| compound | symmetry | method | remark | net magnetic moment μ [μB/atom] | lab value |
|---|---|---|---|---|---|
| post-perovskite sodium nickel fluoride | - | r2SCAN+rVV10 | - | 0.0 | NaNiF3 (phase not stated): saturation moment per atom 0.0118 μB (in a saturating field, 77 K, weak ferromagnetic moment of canted antiferromagnet) |
| Rb2FeO2 | I4/mmm, tetragonal | r²SCAN | the magnetic order is undecided | 0.0 | - |
| Cs3Sb2I3Br6 | P3m1 | r2SCAN+rVV10 | - | 0.0 | - |
| Mn4Fe3ZnC2 | P4/mmm, tetragonal | r²SCAN | - | 2.1 | - |
| NaNiSn | Cmcm, orthorhombic | r²SCAN | - | 0.0 | - |
| MoTe3 | Cmcm, orthorhombic | rev-vdW-DF2 | - | 0.0 | - |
| Na2LiN | Fm-3m, cubic | r²SCAN | - | 0.0 | - |
| β-manganese pyrovanadate | C2/m, monoclinic | PBE+U | the magnetic order is undecided | 0.9 | - |